DFT results

Within RPBE, Cu segregated at the Σ9 (114)[1-10] symmetric tilt grain boundary in fcc Ir (1.25 nm² per solute atom) (remark: the same calculation in r2SCAN missed its lab check) is found to have a segregation energy from a substitutional site in bulk Ir (negative if bound) (most stable site) of -0.44 eV.